Computed values

ClV⁺ center in 3C-SiC with a side Sn atom and a back Ge atom under (+0.3, +2, −2)% strain / r2SCAN hyperfine tensor / b(¹³C) at C1: 20.5 MHz
NV⁻ center in diamond under (+1.25, +1.25, 0)% strain / r2SCAN hyperfine tensor / b(¹³C) at C1: 28.6 MHz